Simulation summary

rev-vdW-DF2//r2SCAN+rVV10 gives (2,4-dimethylpentadienyl)(ethylcyclopentadienyl)ruthenium adsorbed on a-SiO$_{2}$ (4.1 OH/nm²) (1.45 nm² cell) (remark: not checked against measurements; one patch of a glass that a learned potential made; the slab has a lower form) an E$_{ads}$ of the molecule (negative = bound) of -1.13 eV.